DFT results

| Crystal | Symmetry | System | Method | Remark | Result |
|---|---|---|---|---|---|
| substitutional N on the O site in amorphous In-Zn-O (In:Zn = 1:2) | - | 3-fold O site, pre-defect bonds to Zn of 1.86/1.90/1.90 Å | DFT (r2SCAN) | a learned potential made the glass; not checked against measurements, and a related check on crystals missed; a single hole may be bound too weakly; one site in one model | correlation energy U 0.37 eV |
| zinc-blende GaAs | - | B atom occupying an As lattice site ($\mathrm{B_{As}}$), [defect] = 1×10²⁰ cm⁻³, q = -2, ignoring scattering from mobile carriers | HSE06 (partly with r²SCAN force constants) + T-matrix and Boltzmann transport | the same calculation in r2SCAN missed its lab check on dopants that give free carriers; the defect's scattering is probably a little low | lattice thermal conductivity κ$_L$ at 300 K including only the force-constant perturbation of the defect 37.3 W m⁻¹ K⁻¹ |
| Pt(111) (clean surface) | - | MoO2Cl2 adsorbed on a full inhibitor layer of (dimethylamino)trimethylsilane (bound by SiMe3(NMe2) → SiC5H14N* + ½ H2; 1.8 per nm²), less one molecule per cell,, surface cell area 1.67 nm² | r²SCAN+rVV10 | - | shortest adsorbate–surface Mo–Pt distance (Mo of the adsorbate, Pt of the surface) 2.74 Å; height of the precursor's Mo relative to the undisturbed layer's topmost non-H atom -2.6 Å; Bader charge of the adsorbate -0.52 e |
| the aqueous cleavage of the Si-N bond of SiH-NH at a corner of the cage Si4(NH)6, whose other corners bear H (a cluster model of silicon nitride) by HF | - | 3 further explicit waters, etchant at 1 mol/L, associative path | r²SCAN-D4/SMD//B3LYP-D4 | this method missed its lab check; in ωB97M-V/SMD it lies below a neighboring minimum, so is no barrier from that side | free energy of the second transition state (Si–N bond breaking) relative to the isolated reactants at 25 °C -53.9 kJ mol⁻¹ |
| clean TiN(100) | - | MoO2Cl2 adsorbed on a full inhibitor layer of hexanethiol (bound by HexSH → C6H13S* + ½ H2; 5.6 per nm²), surface cell area 1.78 nm² | r²SCAN+rVV10 | not checked against measurements; its electronic state is in doubt | ΔE$_{ads}$ for the molecularly adsorbed state (negative = stable) -0.36 eV |
| SiBr$_2$I(ads) → SiBr$_2$(ads) + I(ads) on Si-terminated Mo$_3$Si(110) | - | - | rev-vdW-DF2 | not checked against measurements | reaction energy relative to isolated adsorbed species, without coadsorbate interactions 0.02 eV |
| hydrolytic cleavage of the Si–O bond in aqueous Si(OH)$_3$-OH | - | 3 additional explicit water molecules, pure water, associative mechanism | ωB97M-V/C-PCM//B3LYP-D4 | this method missed its lab check | effective activation Gibbs energy at 25 °C (maximum rise above the lowest preceding minimum, reactants included) 98.7 kJ mol⁻¹; log10 k (Eyring, per bond, k in s⁻¹, 25 °C, pure water) -4.5 |
| Al3Sc | Pm-3m | N trapped at a vacancy of Sc | DFT (r2SCAN) | not checked against measurements | log10 of the vacancy concentration per host atom required to trap 50% of the N at 100 °C -4.6; log10 of the vacancy concentration per host atom required to trap 50% of the N at 400 °C -2.9; log10 of the vacancy concentration per host atom required to trap 50% of the N at 800 °C -2.2 |
| Ta2Se3 | P21/m | r2SCAN structure, axes b < a < c | LAK + Boltzmann transport with a constant mean free path | not checked against measurements | transverse ordinary magnetoresistance Δρ/ρ$_0$ (three-axis mean, B × mean free path = 100 T·nm) 3.5 %; transverse ordinary magnetoresistance Δρ/ρ$_0$ (three-axis mean, B × mean free path = 1000 T·nm) 85 %; orbital LMR at B × MFP = 100 T nm (mean of three axes) 1.9 %; orbital LMR at B × MFP = 1000 T nm (mean of three axes) 34 % |
| P21/c ZrO$_2$ | - | ε$_{xx}$ = ε$_{yy}$ = +3% referred to the polar phase's (111) plane, this phase's own lowest-energy orientation | DFT (r2SCAN) | not checked against measurements | one third of the trace of the static dielectric tensor at fixed strain 22.0; out-of-plane static dielectric constant (constant strain, long axis ~55° and twofold axis ~55° from the film normal, normal inside the obtuse angle) 22.1; one third of the trace of the optical dielectric tensor 4.99; smallest eigenvalue of the static ε$_r$ tensor at zero strain change 17.7; intermediate principal component of the static permittivity tensor (clamped) 23.1; largest principal low-frequency dielectric constant, clamped (fixed strain) 25.0 |
| isolated Na⁰–Cr⁰ atom pair | - | lowest-energy electronic solution found, vs. two non-interacting atoms | scalar-relativistic LDA | not checked against measurements | interaction energy ΔE$_{int}$ at 0.15 Å 9234.3 eV; interaction energy ΔE$_{int}$ at 0.2 Å 5261.2 eV; interaction energy ΔE$_{int}$ at 0.25 Å 3291.2 eV; interaction energy ΔE$_{int}$ at 0.3 Å 2222.8 eV; interaction energy ΔE$_{int}$ at 0.35 Å 1562.9 eV; interaction energy ΔE$_{int}$ at 0.4 Å 1084.3 eV |
| amorphous Al2O3 between W(110) electrodes with 6.2 more O per nm² | - | W atom (bonded to 1 O at 2.11 Å and 10 W at 2.63 to 3.19 Å; in the electrode's outer plane) in a stack | LAK ΔSCF on r²SCAN geometries | atoms' shifts narrowly missed their lab check; one small model of the interface; the stack has a lower, rebuilt form | W 4f7/2 binding energy relative to the Fermi level, calibrated to one measured line 31.25 eV; W 4f core-level shift relative to the mean binding energy inside the electrode 0.06 eV |